Computed values

| Formula | Symmetry | System | Theory | Result |
|---|---|---|---|---|
| tetragonal Al5 Co1 Cr1 | P4/mmm | - | PBEsol+DMFT | max. long-lived d moment (PM state) 2.623 μB; largest instantaneous d-shell magnetic moment 3.112 μB |
| tetragonal Co1 Ni4 Pt4 | I4/mmm | - | PBEsol+DMFT | max. long-lived d moment (PM state) 1.352 μB; largest instantaneous d-shell magnetic moment 1.809 μB |
| tetragonal Ba2 O6 Pb1 Ru1 | I4/m | V_O (q = 0) center (6-fold site), 30-atom simulation cell | PBEsol+DMFT | max. long-lived d moment (PM state) 2.481 μB; largest instantaneous d-shell magnetic moment 2.784 μB |
| trigonal Ba1 Mn1 O6 Pt1 (11-20) surface | P312 | thickness t = 7.7 Å | PBEsol+DMFT | max. long-lived d moment (PM state) 2.874 μB; largest instantaneous d-shell magnetic moment 3.098 μB |
| rhombohedral Ca1 Ni2 O6 Ru1 | R3 | In_Ru center, 1/4 substitution | PBEsol+DMFT | max. long-lived d moment (PM state) 2.437 μB; largest instantaneous d-shell magnetic moment 2.742 μB |
| tetragonal Al1 Mn1 (101) surface | P4/mmm | thickness t = 10.7 Å | PBEsol+DMFT | max. long-lived d moment (PM state) 2.840 μB; largest instantaneous d-shell magnetic moment 3.161 μB |
| triclinic Ag2 Cl5 Mn1 | P1 | Mn_Ag (q = 0) center (4-fold site), 32-atom simulation cell | PBEsol+DMFT | max. long-lived d moment (PM state) 4.840 μB; largest instantaneous d-shell magnetic moment 4.856 μB |
| monoclinic Fe2 O7 P2 (010) surface | P21/c | thickness t = 14.7 Å | PBEsol+DMFT | max. long-lived d moment (PM state) 3.894 μB; largest instantaneous d-shell magnetic moment 3.908 μB |
| hexagonal Ni1 P2 Zr2 | P63/mmc | - | PBEsol+DMFT | max. long-lived d moment (PM state) 0.022 μB; largest instantaneous d-shell magnetic moment 0.959 μB; effective mass enhancement 1.024 |
| tetragonal Fe1 Pd3 | I4/mmm | - | PBEsol+DMFT | max. long-lived d moment (PM state) 3.005 μB; largest instantaneous d-shell magnetic moment 3.107 μB |
| tetragonal Al5 Co1 Cu3 Ni1 (110) surface | P4mm | thickness t = 6.2 Å | PBEsol+DMFT | max. long-lived d moment (PM state) 0.466 μB; largest instantaneous d-shell magnetic moment 1.421 μB; effective mass enhancement 1.437 |
| triclinic S2 Se2 V1 W1 | P1 | Bi_S center (site 4 of 4), 1/8 substitution | PBEsol+DMFT | max. long-lived d moment (PM state) 0.390 μB; largest instantaneous d-shell magnetic moment 1.865 μB |
| L12 MnNi3 | - | Cd_Mn center, 1/8 substitution | PBEsol+DMFT | max. long-lived d moment (PM state) 3.475 μB; largest instantaneous d-shell magnetic moment 3.647 μB |
| tetragonal Co1 In2 Sc3 | P4/mmm | - | PBEsol+DMFT | max. long-lived d moment (PM state) 0.602 μB; largest instantaneous d-shell magnetic moment 1.512 μB |
| rinneite K3NaFeCl6 | - | - | PBEsol+DMFT | max. long-lived d moment (PM state) 3.875 μB; largest instantaneous d-shell magnetic moment 3.892 μB |
| trigonal Al1 Co2 Si2 | P-3m1 | Mo_Co center, x_Mo = 5.56% | PBEsol+DMFT | max. long-lived d moment (PM state) 0.177 μB; largest instantaneous d-shell magnetic moment 1.675 μB |